AlBN₂ (R3m, rhombohedral), uniaxial strain ε = +0.8% along [0001] by LDA → elastic strain energy 1.060 meV per atom, stress along the uniaxial loading direction (positive for tension) 5.278 GPa
CZTSe (I4̄2m, tetragonal), uniaxial strain ε = -1.6% along [110] by PET-OMAD-S (machine-learned potential) → elastic strain energy 1.213 meV per atom, stress along the uniaxial loading direction (positive for tension) -1.084 GPa